Nb(CH3)3Cl2 + SiH2 → Nb(SiH2Cl)(CH3)3Cl (insertion, gas phase) by PW6B95-D3(BJ)//ωB97X-D3(BJ) (remark: the same calculation in ωB97M-V missed its lab check on transition metals' reaction enthalpies; the bond is only partly broken in the product) -> enthalpy change of the reaction at 298 K -180.5 kJ/mol
ZnInGaO4 (R3m), B on In's site, ordered model, neutral, B relaxed off the site, like an interstitial beside a vacancy, 1e20 defects/cm³ by HSE06 (partly with r²SCAN force constants) + T-matrix and Boltzmann transport (remark: the same calculation in r2SCAN missed its lab check; the real, disordered material conducts heat much less well) -> average inverse relaxation time for phonon-defect scattering at 0.5 THz (force-constant change ΔK only) 0.12 ns⁻¹, average inverse relaxation time for phonon-defect scattering at 1 THz (force-constant change ΔK only) 2.1 ns⁻¹, average inverse relaxation time for phonon-defect scattering at 1.5 THz (force-constant change ΔK only) 13 ns⁻¹, average inverse relaxation time for phonon-defect scattering at 2 THz (force-constant change ΔK only) 50 ns⁻¹, average inverse relaxation time for phonon-defect scattering at 3 THz (force-constant change ΔK only) 93 ns⁻¹, average inverse relaxation time for phonon-defect scattering at 4 THz (force-constant change ΔK only) 140 ns⁻¹
Si0.5Ge0.5(100) with 3.3 O atoms per nm² adsorbed onto its 2×1 phase of doubly Cl-occupied dimers (one Cl on each atom), reaction 1/2 O2(g) → O(surface), lateral cell area of 1.23 nm² by RPBE//r²SCAN+rVV10 (remark: r2SCAN+rVV10 missed its lab check on metals; a rebuilt layer, which a real surface needn't reach; one random arrangement of the alloy) -> integral reaction energy at this coverage, averaged from zero coverage -3.10 eV, mean ΔE_rxn from 1.6 nm⁻² up to this coverage -3.20 eV
bcc Mo(110) / Nb-terminated A15 Nb3Al(001) junction, bottom layer first, 12 lower to 3 upper surface cells, strain at most 2.6%, close-packed rows parallel by PBEsol + Landauer transport (remark: the same calculation in r2SCAN missed its lab check on sharp joins of pure metals; an idealized interface) -> RA 1.64 fΩ m², mean reflection coefficient for electrons arriving from the bottom Mo layer 69.2 %, average reflection probability of electrons arriving from the overlying Nb3Al 53.3 %, Landauer conductance divided by cross-sectional area 0.3747 ×10¹⁵ S/m²
chd adsorbed on Ru/Si-terminated CsCl-type RuSi(110), chd: 1,3-cyclohexadiene by detailed balance with unit sticking on r²SCAN+rVV10//rev-vdW-DF2 (remark: the same calculation in rev-vdW-DF2 missed its lab check on binding energies) -> common logarithm of the desorption rate coefficient k_des in s⁻¹ at 200 °C 1.2, common logarithm of the desorption rate coefficient k_des in s⁻¹ at 300 °C 4.1, common logarithm of the desorption rate coefficient k_des in s⁻¹ at 400 °C 6.1
the reaction Al(Me-amd)(C2H5)2* → Al(Me-amd)(C2H5)* + C2H5* on Al/Ir-terminated IrAl(110), Me-amd: N,N'-dimethylacetamidinate by r²SCAN+rVV10//rev-vdW-DF2 (remark: the same calculation in rev-vdW-DF2 missed its lab check) -> barrier height from the adsorbed reactant to the transition state 0.05 eV, transition-state energy referenced to the vapor-phase reactant -2.40 eV
(0001) face of ruthenium with 25% of its hcp hollows filled by oxygen in a 2×2 superstructure, surface O atom (bonded to 3 Ru, and to Hf of the adsorbate; 0.1 Å above the adsorbate-free surface's top heavy atom) beside intact adsorbed HfCp2Cl2, surface coverage 0.99 nm⁻² by r²SCAN ΔSCF on r²SCAN+rVV10 geometries (remark: its lab check passed, but had no case like this) -> binding energy of the O 1s photoemission line (zero at the Fermi level, calibrated using one measured line) 530.53 eV
cubic Zr3Cu2Zn (Fd-3m), at the r2SCAN equilibrium geometry by r²SCAN + Boltzmann transport with a constant relaxation time (remark: this method missed its lab check on Hall coefficients for a constant mean free path) -> ordinary RH at 295 K (low-field limit, negative if electron-like) -0.999 ×10⁻¹⁰ m³/C
Si dangling bond (backed by three N) with added Cl near the interface of SiO2 on Si3N4, a-Si3N4 side of interface 1, d = 6.8 Å by HSE (remark: one site in one model; the site was built around H, so may be tight; a lower structure may be missing; the passivant doesn't stay bonded at the defect; the defect moves or rebonds away from this site; not checked against measurements) -> binding energy Eb referenced to an isolated Cl atom, positive for a bound state, for the Fermi level at the valence band maximum of amorphous Si3N4 1.09 eV
β-ZrF4 (100) facet, ligand transfer F* + SiCl4 → Cl* + SiFCl3, which hands Cl to a top Zr atom (originally bonded to 6 F), lateral cell area of 1.54 nm² by transition-state theory on ωB97M-V//r²SCAN+rVV10 (remark: r2SCAN+rVV10 missed its lab check on barriers) -> base-10 logarithm of the forward rate per unoccupied site in s⁻¹, from the gas at 1 Torr, 150 °C -4.1, base-10 logarithm of the forward rate per unoccupied site in s⁻¹, from the gas at 1 Torr, 250 °C -3.3, base-10 logarithm of the forward rate per unoccupied site in s⁻¹, from the gas at 1 Torr, 350 °C -2.7, log10 k (k in s⁻¹) at 150 °C, starting from the adsorbed state 1.3, log10 k (k in s⁻¹) at 250 °C, starting from the adsorbed state 3.3, log10 k (k in s⁻¹) at 350 °C, starting from the adsorbed state 4.6
Mo5As4 (I4/m), r2SCAN structure by r²SCAN + Boltzmann transport with a constant mean free path (remark: this method missed its lab check; a component's sign depends on the scattering that is assumed; the bands' parts of the mean Hall coefficient nearly cancel, so unequal scattering could change even its sign; so anisotropic that a polycrystal's value can lie far from the mean) -> normal Hall coefficient at 295 K (low field along a, negative for n-type conduction) -2.38 ×10⁻¹⁰ m³/C, RH (ordinary, B → 0, B ∥ c, T = 295 K, negative if electron-like) 4.39 ×10⁻¹⁰ m³/C, ordinary Hall coefficient R0 in the weak-field limit at 295 K, averaged over directions (negative for electron-like carriers) -0.119 ×10⁻¹⁰ m³/C
(101)-oriented α-cristobalite SiO2 with 4.9 single surface silanol groups per square nanometer, etch step (*O)3Si(CH3) + H2O(g) → (*O)3Si(OH) + CH4(g) (H2O replacing CH3), periodic slab with a lateral area of 1.63 nm² by HSE06-D3(BJ)//r²SCAN+rVV10 with a CCSD(T) cluster correction (remark: r2SCAN+rVV10 missed its lab check on barriers) -> energy barrier from the adsorbed reactants to the transition state 2.62 eV, relative TS energy (separated reactants = 0) 1.91 eV, reverse barrier height measured from the adsorbed product state 3.23 eV
[Hf(OH)3(H2O)4]⁺ = [Hf(OH)4(H2O)2] + H2O + H⁺ (aqueous) by ωB97M-V/SMD//B3LYP-D4 with no outer waters and a literature proton hydration energy (remark: this method missed its lab check; the method's mean absolute error on like measurements is 4.1 log units) -> pK_a at 25 °C -0.1, standard Gibbs free energy of reaction at 25 °C -0.8 kJ/mol
gaseous WO2H⁻, anion of: hydridodioxotungsten by ωB97M-V//ωB97X-D3(BJ) (remark: a ground state's spin is unsure; spin-contaminated) -> spin degeneracy of the electronic ground state 1
bare TiN(100) surface, reaction MoF6 → MoF5* + F* at a full inhibitor layer of acetylacetone (enol) (bound by Hacac → C5H7O2* + ½ H2; 3.4 per nm²), less one molecule per cell,, lateral cell area: 1.78 nm² by r²SCAN+rVV10 (remark: not checked against measurements; its electronic state is in doubt; other bonds change too) -> ETS − E(separated reactants) -4.20 eV, Ea from the adsorbed state 0.38 eV, change in transition-state energy on inhibition, inhibited minus uninhibited, most favourable site on each surface 0.37 eV
SiF3–OSi(OH)3 + H2O (aqueous Si–O cleavage assisted by NH3, SiO2 cluster model), 3 additional explicit H₂O, etchant at 1 mol L⁻¹, associative reaction path by LC-ωPBE-D3(BJ)/SMD//B3LYP-D4 (remark: this method missed its lab check) -> effective activation Gibbs energy at 25 °C (maximum rise above the lowest preceding minimum, reactants included) 60.5 kJ/mol, per-bond log10 TST rate (rate in s⁻¹) for 1 M etchant at T = 25 °C 2.2
rutile TiO2 with 4 Ti replaced by Ce in a supercell of 8 formula units, one quasi-random cell, stress-free, space group P1, the ideal rutile cell's axes a ≤ b, single domain at 0 K and fixed strain by GGA-PBEsol (remark: the same calculation in r2SCAN+rVV10 missed its lab check; the rutile cell is partly reconstructed; the cell is polar, so this may be a frozen ferroelectric's response; undoped rutile TiO2 comes out much too soft) -> mean static dielectric constant ε0 35.9, static κ along the a axis 33.2, static permittivity εb 33.9, c-axis static κ 40.5
gaseous MoH(CO)3, name: tricarbonylhydridomolybdenum by ωB97X-D3(BJ) -> maximum C-Mo-H angle 133 deg
amorphous In2O3, In atom (bonded to 6 O; 2.67 Å from the defect) at interstitial H (charge +1; as a hydroxyl; nearest metals In at 2.5 Å, In at 2.6 Å, In at 2.7 Å, In at 2.8 Å and In at 3.0 Å) by HSE06 on r²SCAN geometries (remark: such values missed their lab check, which had only other elements; a learned potential made the glass; the sign means little, as η is near 1) -> ¹¹⁵In quadrupolar coupling constant C_Q -167 MHz
amorphous InGaZnO_x (In/Ga/Zn molar ratio 1/1/4), In atom (neighbours O at 2.16, 2.17, 2.20, 2.20, 2.21 and 2.35 Å; nearest metal Ga at 3.01 Å; 4.17 Å from the defect) at an O vacancy (charge +1; the missing O was bonded to 1 In and 3 Zn; nearest metals Zn at 1.7 Å, Zn at 1.9 Å, In at 2.1 Å, Zn at 2.5 Å and Ga at 3.6 Å) by r²SCAN (remark: not checked against measurements; a learned potential made the glass; it may ionize in a larger cell; this method's Ga and In couplings were 30 to 70% too small in two measured radicals; the isotropic part lacks core polarization; this form is never the stable one in HSE06) -> ¹¹⁵In hyperfine tensor average (Axx + Ayy + Azz)/3 31.3 MHz, weakest principal hyperfine coupling to the indium-115 nucleus 30.9 MHz, A_mid(¹¹⁵In) (hyperfine principal value of intermediate magnitude) 31.1 MHz, largest-magnitude principal value of the ¹¹⁵In hyperfine tensor 31.8 MHz
gaseous SnMe3(Me-amd), name: (N,N'-dimethylacetamidinato)trimethyltin by ωB97M-V//ωB97X-D3(BJ) (remark: the ion is at best metastable) -> Sn 5p contribution to the orbital occupied by the extra electron in the rearranged anion 35 %, Sn 5s contribution to the orbital occupied by the extra electron in the rearranged anion 20 %, C 2p contribution to the orbital occupied by the extra electron in the rearranged anion 15 %, N 2p contribution to the orbital occupied by the extra electron in the rearranged anion 14 %, H 1s contribution to the orbital occupied by the extra electron in the rearranged anion 5 %, C 2s contribution to the orbital occupied by the extra electron in the rearranged anion 4 %
4H-SiC (P63mc), Na on C's site, on the 2b site with 4 Si neighbours at a mean 1.88 Å by HSE (remark: a charge may not be stable; the host's gap may be too narrow) -> donor level (+/0) above Ev 2.27 eV, donor level (+/0) below Ec 0.87 eV, acceptor level (0/-) above Ev 2.41 eV, acceptor level (0/-) below Ec 0.73 eV
rearranged form of bare C54-TiSi2(001), after adsorbing 3.8 Cl per nm², reaction Cl(g) → Cl(surface), lateral cell area of 1.57 nm² by RPBE//r²SCAN+rVV10 (remark: not checked against measurements; a rebuilt layer, which a real surface needn't reach) -> integral reaction energy at this coverage, averaged from zero coverage -3.62 eV
cubic tungsten mononitride (Pm-3m), Mn interstitial defect by RPBE on r²SCAN geometries (remark: not checked against measurements) -> solution energy of Mn relative to bulk Mn 0.22 eV
the gas-phase reaction Mo(NtBu)2(NMe2)2 + H2 → Mo(NtBu)2H(NMe2) + HNMe2 by ωB97M(2)//PBE0-D3(BJ) (remark: not checked against measurements) -> reaction enthalpy ΔHr at T = 298 K 47.5 kJ/mol
Si(001)-2×1 with all other surface sites capped by H, band of the wag of SiH2 bonded to Cl and Ge (one mode per cell) at the reacting site after the step SiH2Cl2(g) → SiH2Cl* + Cl* (at the two atoms of one dimer (bare Si and bare Ge)), lateral cell size 2.4 nm² by r²SCAN+rVV10 (remark: the product may have lower forms) -> harmonic normal-mode frequency 804 cm^-1, harmonic freq. (deuterated, H → D) 606 cm^-1
HfO2 (Pca21), vacancy of Hf, charge -1, spin 1/2, about C1 symmetry, nucleus: O with 1 O at 1.32 Å and 2 Hf at 2.26 to 2.39 Å, 1.32 Å from the atom with the most spin by HSE (remark: the state is in doubt; the electron may be partly the host's own) -> local p-channel spin population (PAW-sphere projection) 0.264 electrons
amorphous InGaZnO_x (In/Ga/Zn molar ratio 5/1/6), In atom (bonded to 5 O; 2.55 Å from the defect) at interstitial H (charge -1; as a hydroxyl; nearest metals Zn at 2.4 Å, Zn at 2.5 Å, In at 2.6 Å, In at 2.6 Å and In at 3.1 Å) by r²SCAN (remark: not checked against measurements; a learned potential made the glass; it may ionize in a larger cell; metals trap two of the electrons, and in HSE06 such forms are almost never as stable as charge +1; includes a lasting rearrangement of the glass; without the cell's charged background, about 0.2 eV higher per unit of positive charge; with the core hole its sign may differ) -> In 1s binding energy shift in the initial-state approximation, relative to the In mean in the pristine film 0.14 eV, initial-state In 1s core-level binding energy shift relative to the same atom in the defect-free structure 0.01 eV
bulk solid LiF (Fm-3m), etch reaction LiF(s) + PMe3(g) → LiF(PMe3)(g) by ωB97M-V//r²SCAN+rVV10 (remark: only r2SCAN+rVV10 has a lab check's verdict) -> overall reaction energy, normalized per atom removed 2.26 eV
alpha-aluminium oxide (R-3c), Cl substituting for O next to the O vacancy, charge +1, atom: Cl with 4 Al at 2.15 to 2.29 Å and 9 O at 2.64 to 2.78 Å, part of the defect by PBEsol ΔSCF on r²SCAN geometries (remark: such values missed their lab check, which had only other elements) -> Cl 2p XPS chemical shift vs. Cl on the O site (q = +1) -0.23 eV
neutral He atom interacting with a neutral Kr atom in vacuum, lowest electronic state found, head-on collision, vs. center-of-mass energy by scalar-relativistic CCSD(T) (remark: the same calculation in r2SCAN missed its lab check on noble gases' repulsion below 80 eV) -> turning-point distance for a collision energy of 1 eV 1.989 Å, turning-point distance for a collision energy of 3 eV 1.677 Å, turning-point distance for a collision energy of 10 eV 1.309 Å, turning-point distance for a collision energy of 100 eV 0.631 Å, turning-point distance for a collision energy of 300 eV 0.420 Å, turning-point distance for a collision energy of 1000 eV 0.2413 Å
perovskite compound SrHfO3, Pnma, stress-free, axes apc ≤ bpc ≤ cpc by PBEsol on r²SCAN+rVV10 geometries (remark: this method missed its lab check) -> aa component of the electronic dielectric tensor 4.42, electronic dielectric constant ε∞ along b 4.45, ε∞ along c 4.45